First-principles data

HSE06 + SOC gives electrons as charge carriers in hexagonal ClHOSr (P6₃mc, hexagonal) a thermoelectric power (TEP) at 600 K with doping of 1e+18 per cubic centimetre of -469 μV/K, a thermoelectric power (TEP) at 600 K with doping of 1e+19 per cubic centimetre of -274 μV/K and a thermoelectric power (TEP) at 600 K with doping of 1e+20 per cubic centimetre of -107 μV/K.
HSE06 + SOC gives electrons as charge carriers in monoclinic AsRhSb (P2₁/c, monoclinic) a thermoelectric power (TEP) at 600 K with doping of 1e+18 per cubic centimetre of -468 μV/K, a thermoelectric power (TEP) at 600 K with doping of 1e+19 per cubic centimetre of -413 μV/K, a thermoelectric power (TEP) at 600 K with doping of 1e+20 per cubic centimetre of -234 μV/K and a thermoelectric power (TEP) at 600 K with doping of 1e+21 per cubic centimetre of -119 μV/K.
DFT-r2SCAN predicts that α-quartz-type AsGaO₄ (P3₁21, trigonal) has a frequency of the strongest IR mode of 848 1/cm, an IIR of the strongest band of 1189 km/mol, a total IR intensity of 3373 km/mol and a highest LO frequency of the IR-active modes of 963 1/cm.
r2SCAN + SOC gives electrons as charge carriers in orthorhombic AsInSr (Pnma, orthorhombic) (remark: The undoped crystal's own electrons and holes change the coefficient by 10 μV/K or more up to 10²⁰ per cm³ at 300 K, up to 10²¹ at 600 K and up to 10²¹ at 900 K, and the second set's often at heavier doping and lower temperature too. Those values hang on the overlap, and on giving electrons and holes the same relaxation time. r2SCAN can close a real gap. HSE06 gives these bands no gap) a thermoelectric power (TEP) at 900 K with doping of 1e+18 per cubic centimetre of -3 μV/K, a thermoelectric power (TEP) at 900 K with doping of 1e+19 per cubic centimetre of -4 μV/K, a thermoelectric power (TEP) at 900 K with doping of 1e+20 per cubic centimetre of -12 μV/K and a thermoelectric power (TEP) at 900 K with doping of 1e+21 per cubic centimetre of -51 μV/K.